Compound, Space group, System, Functional, Remark, Result
VHgS2, P2/c, -, DFT (r2SCAN), -, density 6.19 g/cm^3; decomposition energy ΔE_d (compound minus competing phases) 56 meV/atom; cohesive energy (E_coh) 3.55 eV/atom; Fermi-level density of states 0.30 per eV per atom
ordered W0.5Mo0.5Cl2F, Cm, -, r²SCAN+rVV10, -, site magnetic moment (max.) 1.14 μB; magnetization 0.29 T
WSeBr4, P-1, -, r²SCAN+rVV10, -, net magnetization 0.00 μ_B/atom
CrPdCl6, P2/c, -, r²SCAN+U+rVV10, -, atomic volume 22.7 A^3/atom
NiLi2F6, P42/mnm, -, r²SCAN+rVV10, -, net magnetization 0.00 μ_B/atom
AcMnGe, P4/nmm, "double counting: fixed, kelvin: 600", PBEsol+DMFT at 600 K with a fixed double counting, -, relative DMFT spectral weight of the magnetic ions at the poorer gap edge (taken as 0 for no gap or a gap set by a wide band) 0.0 %
WBe4C3, P63/mmc, -, DFT (r2SCAN), -, atomic volume 7.5 A^3/atom
WAgF8, P63mc, -, r²SCAN+U, -, site magnetic moment (max.) 0.38 μB; magnetization 0.00 T; energy change from FM to the most stable non-FM ordering -44 meV per magnetic atom
Na3P2S6Cl, P1, -, r²SCAN+rVV10, -, atomic volume 24.0 A^3/atom
AgPbCuMn2Te4, Cmc21, -, a study of an altermagnet's splitting in HSE06 (with r²SCAN's k-mesh correction), from a coarse k-mesh, average altermagnetic spin splitting (HSE06) 0.034 eV
GdCu2I5, I4/m, -, DFT (r2SCAN), -, atomic volume 35.1 A^3/atom
TcNa2O3, C2/m, ISPIN = 1, r²SCAN+rVV10, -, atomic volume 10.6 A^3/atom